Simulation summary

Calculations on TiTaP$_2$ (space group P$\bar{3}$m1, trigonal) with r2SCAN meta-GGA yield a 400–700 nm absorption cross section per volume of a sphere in water in the small-particle limit of 14 μm²/μm³ and a 700–1350 nm absorption cross section per volume of a sphere in water in the small-particle limit of 5.5 μm²/μm³.

Calculations on HoPt (space group Pnma, orthorhombic) with r2SCAN meta-GGA yield a 400–700 nm absorption cross section per volume of a sphere in water in the small-particle limit of 16 μm²/μm³ and a 700–1350 nm absorption cross section per volume of a sphere in water in the small-particle limit of 6.5 μm²/μm³.